First-principles data

* amorphous InGaZnO4 of low density (5.24 g/cm³), Ga atom (bonded to 4 O at 1.81 to 1.85 Å) (the higher in coupling of 2 such), defect-free, quenched sample 8: DFT-r2SCAN (remark: such values missed their lab check; a learned potential made the glass) ⁷¹Ga quadrupolar coupling constant C_Q 12.9 MHz, asymmetry ηQ of the quadrupole coupling tensor 0.86
* amorphous Ga2O3, Ga atom (bonded to 5 O; 3.93 Å from the defect) at an O vacancy holding one H (charge -1; as H on metal; the missing O was bonded to 3 Ga; nearest metals Ga at 1.7 Å, Ga at 1.8 Å, Ga at 2.5 Å, Ga at 3.0 Å and Ga at 3.7 Å): LAK on r2SCAN geometries (remark: such values missed their lab check; a learned potential made the glass; metals trap two of the electrons, and in HSE06 such forms are almost never as stable as charge +1) ⁷¹Ga quadrupolar coupling constant C_Q 12.2 MHz
* amorphous 3:1:1 indium-gallium-zinc oxide, Ga atom (bonded to 5 O; 2.72 Å from the defect) at interstitial H (charge +1; as a hydroxyl; nearest metals In at 2.6 Å, Zn at 2.7 Å, In at 2.7 Å, Ga at 2.7 Å and In at 2.8 Å): HSE06 on r2SCAN geometries (remark: such values missed their lab check; a learned potential made the glass) ⁷¹Ga quadrupolar coupling constant C_Q -16.8 MHz
* amorphous 4:2:3 indium-gallium-zinc oxide, Ga atom (bonded to 5 O; 2.90 Å from the defect) at interstitial H (charge +1; as a hydroxyl; nearest metals Zn at 2.3 Å, Zn at 2.4 Å, In at 2.7 Å, In at 2.8 Å and Ga at 2.9 Å): DFT-r2SCAN (remark: such values missed their lab check; a learned potential made the glass; the structure isn't a minimum in HSE06; includes a lasting rearrangement of the glass) ⁷¹Ga quadrupolar coupling constant C_Q 8.7 MHz, asymmetry ηQ of the quadrupole coupling tensor 0.25
* amorphous ternary oxide containing gallium and zinc in a mole ratio of 2 to 1, Ga atom (bonded to 4 O; 3.70 Å from the defect) at an O vacancy (charge 0; the missing O was bonded to 2 Ga and 2 Zn; nearest metals Ga at 1.4 Å, Ga at 1.6 Å, Zn at 2.1 Å, Zn at 2.6 Å and Ga at 3.4 Å): LAK on r2SCAN geometries (remark: such values missed their lab check; a learned potential made the glass) ⁷¹Ga quadrupolar coupling constant C_Q 30.1 MHz
* amorphous 1:3:2 indium-gallium-zinc oxide, Ga atom (bonded to 4 O at 1.81 to 1.89 Å) (the lower in coupling of 2 such), quenched structure 7, no defects: HSE06 on r2SCAN geometries (remark: such values missed their lab check; a learned potential made the glass) ⁷¹Ga quadrupolar coupling constant C_Q -7.2 MHz
* amorphous 2:1:1 indium-gallium-zinc oxide, Ga atom (bonded to 4 O; 3.89 Å from the defect) at interstitial H (charge -1; as H on metal; nearest metals Zn at 1.6 Å, Ga at 1.8 Å, In at 3.0 Å, In at 3.2 Å and Zn at 3.3 Å): HSE06 on r2SCAN geometries (remark: such values missed their lab check; a learned potential made the glass; usually not the lowest form at this charge) ⁷¹Ga quadrupolar coupling constant C_Q -9.1 MHz
* amorphous 1:1:2 indium-gallium-zinc oxide, Ga atom (bonded to 5 O; 3.65 Å from the defect) at interstitial H (charge -1; as H on metal; nearest metals Zn at 1.7 Å, In at 1.9 Å, Zn at 2.3 Å, Zn at 2.9 Å and Ga at 3.1 Å): DFT-r2SCAN (remark: such values missed their lab check; a learned potential made the glass; usually not the lowest form at this charge; includes a lasting rearrangement of the glass) ⁷¹Ga quadrupolar coupling constant C_Q 26.5 MHz, asymmetry ηQ of the quadrupole coupling tensor 0.61